Task: estimate the HSE result for Ca on Al's site next to Zr on Al's site in wurtzite AlN (P63mc) (charge +1, spin 1/2, about C1 symmetry, nucleus: Al with 4 N at 1.85 to 1.90 Å, 1.9 Å from the atom with the most spin, the lower in isotropic coupling's size of 2 such) (remark: the isotropic part lacks core polarization).
Answer: principal ²⁷Al hyperfine value (smallest in size) -25.7 MHz, principal ²⁷Al hyperfine value (middle in size) -27.6 MHz and principal ²⁷Al hyperfine value (largest in size) -28.4 MHz

Q: What does HSE give for O-site F complexed with Al-site Zr (F_O–Zr_Al) in α-Al2O3 (R-3c, rhombohedral) (charge +1, spin 1/2, about C1 symmetry, nucleus: Al with 6 O at 1.84 to 2.00 Å, 3.56 Å from the atom with the most spin) (remark: the isotropic part lacks core polarization)?
A: The principal ²⁷Al hyperfine value (smallest in size) is 17.6 MHz, the principal ²⁷Al hyperfine value (middle in size) is 17.8 MHz and the principal ²⁷Al hyperfine value (largest in size) is 21.2 MHz.